DFT results

DFT (r2SCAN) run on Pd5Si (space group C2/m, #12), H(i) center finished: binding energy of a single interstitial H atom = -0.06 eV, effective volume of one added hydrogen atom = 3.8 Å³, total magnetic moment of the cell with one extra H atom relative to the pristine cell = 0.00 μ_B
DFT (r2SCAN) run on Ag2In3 (space group P-3m1, #164), (11-20) facet finished: work function Φ = 4.16 eV
r2SCAN0 run on Sr8Zr7MoO24 (space group P-1, #2) finished: cell volume per atom = 13.6 Å³/atom
HSEsol run on AgPb7Sn8Te16 (space group P1, #1) finished: theoretical density = 7.43 g/cm³, E_compound − E_competing phases = 19 meV per atom
DFT (r2SCAN) run on Ca8TiNb6MoO24(O2)4 (space group P1, #1), treated as non-magnetic finished: cell volume per atom = 14.0 Å³/atom
DFT (r2SCAN) run on MgNi2Sb (space group Fm-3m) finished: bulk elastic modulus = 128 GPa
DFT (r2SCAN) run on In3AsS2 (space group Immm, #71), (0 1 0) facet finished: work function Φ = 3.90 eV
DFT (r2SCAN) run on CeFeCo (space group Imma, #74) finished: modulus of rigidity (G) = 22 GPa, modulus of elasticity in tension = 62 GPa
r2SCANh run on ThZr7O8Se8 (space group R3, #146) finished: magnetization M = 0.00 μ_B/atom
DFT (r2SCAN) run on KV3O7 (space group C2/m, #12) (remark: the magnetic order is undecided) finished: magnetization M = 0.18 μ_B/atom
DFT (r2SCAN) run on CoIn2 (space group Fddd, #70), (0 1 1) facet (remark: on (011), O next to In, H to Co) finished: kinetic barrier to dissociation of surface-bound H2O with the r2SCAN meta-GGA = 0.90 eV, dissociative adsorption barrier of gas-phase H2O (r2SCAN) = 0.62 eV, r²SCAN co-adsorption energy of adjacent H2O fragments = -0.30 eV, H2O dissociation TS energy (r2SCAN) = 0.622 eV
DFT (r2SCAN) run on Sc4In2O9 (space group P-3c1, #165) finished: formation enthalpy = -3.15 eV atom⁻¹
DFT (r2SCAN) run on NaCa4B3N6 (space group Im-3m, #229) finished: formation enthalpy = -1.29 eV atom⁻¹
r2SCAN+rVV10 run on ZrCl4 (space group Pca21) finished: theoretical density = 2.86 g/cm³, E_compound − E_competing phases = -430 meV per atom, E_coh = 4.38 eV atom⁻¹ [observed: ZrCl4 (P2/c): cohesive energy 4.28 eV per atom (heats of formation); ZrCl4 (phase not stated): density 2.8 g/cm³ (monoclinic)]
DFT (r2SCAN) run on Ta2FeAl3 (space group P63/mmc), (10-10) surface finished: surface energy γ = 2.20 J m-2
r2SCAN+rVV10 run on Y6CN2 (space group C2/m, #12), (1 0 -1) facet finished: surface energy γ = 1.24 J m-2